Cl occupying the oxygen site in underdense a-InGaZnO4 (ρ = 4.75 g cm⁻³), at an O site originally bonded to Ga at 1.82 Å, In at 2.06 Å, In at 2.11 Å
functional: hybrid DFT (HSE06)
remark: a learned potential made the glass; not checked against measurements; one site in one model; a lower form of another sort isn't counted
Fermi level, counted upwards from the conduction band minimum, at which the ion takes two electrons and parts into a neutral O vacancy and a distant ion (charge +1): -0.40 eV